Calculated properties

According to HSE, a Zr-for-Hf substitution (Zr_Hf) (site 3 of 4) in Hf4Cr3C2N5 (space group R3m) (25% Zr) has a cell spin magnetic moment of 7.506 μ_B and a largest local spin magnetic moment μ_spin of 2.563 μ_B. At the HSE03 level, InGa2BAs4 (space group Cm) shows a calculated E_g of 0.45 eV. According to DFT-LDA, CoPdNi2Te6 (space group R3) has a N(E) within ~0.4 eV of E_F of 0.620 states/eV per atom. According to r2SCAN+D3(BJ), a neutral P-on-Zn antisite in Fr4ZnP2 (space group R-3m) (28-atom cell) (remark: doubtful: the moment doesn't fit the electron count, so bands are partly filled on this k-mesh) has a cell spin magnetic moment of 2.75 μ_B and a largest local spin magnetic moment μ_spin of 0.486 μ_B.